Simulation summary

compound; symmetry; method; result
Ba3PoSe2; P-3m1; r2SCAN+rVV10; "in-plane electron effective mass m*ab 0.40 mₑ; electron m* (∥ c) 0.42 mₑ"
BaMgSiS₄; P2₁/m, monoclinic; r2SCAN meta-GGA; "density of states effective mass for electrons 2.4 mₑ; effective density of states for electrons at T = 300 K 9.1e+19 cm^-3; energy separation between the two lowest conduction bands 0.14 eV; mh* 1.2 mₑ; m*_DOS,h 2.4 mₑ; 300 K effective density of valence-band states NV 9.2e+19 cm^-3"
C3H7N11O2; Cc; r2SCAN+rVV10; average electron effective mass 14.00 mₑ
Rb4K2BiSb; P-6m2; HSE06 hybrid DFT; "calculated direct band gap 0.64 eV; calculated energy gap including spin-orbit interaction 0.21 eV; calculated lowest direct bandgap including spin-orbit interaction 0.21 eV"
RbTbZnTe₃; Cmcm, orthorhombic; r2SCAN+rVV10; "me*[100] 0.22 mₑ; electron m* (∥ c) 1.1 mₑ; electron effective mass along b 2.2 mₑ"
LaSn2; Cmcm; r2SCAN meta-GGA; mean atomic volume 30.3 A^3/atom
Ac₂ScInO₆; P2₁/c, monoclinic; r2SCAN meta-GGA; formation energy per atom -3.31 eV/atom
NiSe2Br; C2/m; r2SCAN+rVV10; "R(450 nm) 43 %; R(550 nm) 46 %; R(633 nm) 49 %; R(650 nm) 50 %"
barium cobalt tantalate; P3̄m1, trigonal; r2SCAN+U; maximum local spin magnetic moment μ_spin within a sphere 2.65 Bohr magnetons
CsRb₂GdF₆; C2/m, monoclinic; r2SCAN meta-GGA; "density of states effective mass for electrons 0.37 mₑ; effective density of states for electrons at T = 300 K 5.6e+18 cm^-3; spacing of the two lowest conduction bands in the spin channel of the CBM 0.31 eV; energy of the opposite-spin conduction band minimum above the CBM 0.05 eV; mh* 20 mₑ; m*_DOS,h 17 mₑ"
CuAgIn₂; Amm2, orthorhombic; r2SCAN meta-GGA; "perceptual lightness L* 90; CIE a* 0.00; b* -1; C* value in CIELAB color space 1"
UBr₂F₂; C2/m, monoclinic; r2SCAN+rVV10; "average Bader charge of U 2.55 e; average Bader charge of Br -0.55 e; average Bader charge of F -0.73 e"
La2Ni3GaSi4; P-4m2; r2SCAN meta-GGA; product of resistivity and electron mean free path along the least favourable axis 45.9 ×10⁻¹⁶ Ω m²
RbY3Ag2Te6; C2/m; r2SCAN+rVV10; calculated lowest direct bandgap including spin-orbit interaction 1.20 eV
SrGa2Ge2; Pnma; r2SCAN meta-GGA; N(EF) 0.13 per eV per atom
AcNbON₂; P4mm, tetragonal; r2SCAN meta-GGA; "in-plane electron effective mass m*ab 0.13 mₑ; electron m* (∥ c) 5.8 mₑ"